Calculated properties

When RuPt(110) surface in P4/mmm (d_slab = 7.6 Å) is calculated with r2SCAN meta-GGA, the mean distance to the nearest neighbour is 2.606 Å, the distance between the film's outermost nuclei is 5.724 Å and the shortest distance between two atoms is 2.553 Å.

We ran HSE06 hybrid DFT on the (010) surface of TiWO5 in Cm (9.4 Å film) and found that its mean distance to the nearest neighbour is 1.763 Å, its distance between the film's outermost nuclei is 8.297 Å and its shortest distance between two atoms is 1.655 Å.

When Fe2AlB2(100) surface in P4/mbm (d_slab = 8.3 Å) is calculated with DFT (PBEsol), the mean distance to the nearest neighbour is 1.966 Å, the distance between the film's outermost nuclei is 6.898 Å and the shortest distance between two atoms is 1.732 Å.

We ran r2SCAN meta-GGA on the (0001) surface of Mn in P63/mmc (5.9 Å film) and found that its mean distance to the nearest neighbour is 2.396 Å, its distance between the film's outermost nuclei is 3.861 Å and its shortest distance between two atoms is 2.396 Å.

When CoNi2Ga6(10-10) surface in P-3m1 (d_slab = 6.9 Å) is calculated with r2SCAN meta-GGA, the mean distance to the nearest neighbour is 2.359 Å, the distance between the film's outermost nuclei is 5.636 Å and the shortest distance between two atoms is 2.323 Å.

We ran r2SCAN meta-GGA on BaYPt2(110) surface in P4/mmm (d_slab = 10.1 Å) and found that its mean distance to the nearest neighbour is 2.941 Å, its distance between the film's outermost nuclei is 8.419 Å and its shortest distance between two atoms is 2.786 Å.

We ran HSE06 hybrid DFT on In2Ga2AlSb5(100) surface in I-4m2 (d_slab = 4.4 Å) and found that its mean distance to the nearest neighbour is 2.660 Å, its distance between the film's outermost nuclei is 3.555 Å and its shortest distance between two atoms is 2.608 Å.

We ran DFT (PBEsol) on the (100) surface of CaAlSi in I41md (4.2 Å film) and found that its mean distance to the nearest neighbour is 2.645 Å, its distance between the film's outermost nuclei is 3.150 Å and its shortest distance between two atoms is 2.492 Å.

We ran r2SCAN meta-GGA on the (110) surface of V8Mo4Cr in C2/m (7.6 Å film) and found that its mean distance to the nearest neighbour is 2.460 Å, its distance between the film's outermost nuclei is 6.898 Å and its shortest distance between two atoms is 2.368 Å.

We ran r2SCAN meta-GGA on the (101) surface of Lu2Cu2In in P4/mbm (9.8 Å film) and found that its mean distance to the nearest neighbour is 2.648 Å, its distance between the film's outermost nuclei is 8.848 Å and its shortest distance between two atoms is 2.442 Å.

When a two-dimensional structure of In4Se3S is calculated with r2SCAN meta-GGA, the mean distance to the nearest neighbour is 2.606 Å, the height between the outermost atoms is 5.372 Å, the lattice constant a is 3.997 Å, the lattice constant b is 6.919 Å, the mean distance from Se to its 3 nearest neighbours is 2.645 Å and the mean distance from S to its 3 nearest neighbours is 2.547 Å.

When the (110) surface of Co2Pt2Cu in Imm2 (6.4 Å film) is calculated with DFT (PBEsol), the mean distance to the nearest neighbour is 2.480 Å, the distance between the film's outermost nuclei is 4.385 Å and the shortest distance between two atoms is 2.411 Å.